Calculated properties

[HSE06 hybrid DFT] bixbyite In₂O₃, V(In)-N(O) pair, charge +1, spin 1/2, on the In site with 6 O at a mean 2.19 Å, about C1 symmetry, nucleus: In with 6 O at 2.12 to 2.30 Å, 3.04 Å from the atom with the most spin (remark: this charge is never the stable one; the isotropic part lacks core polarization): isotropic ¹¹⁵In hyperfine coupling a = 124 MHz, axial ¹¹⁵In hyperfine coupling b (A∥ = a + 2b) = 5.58 MHz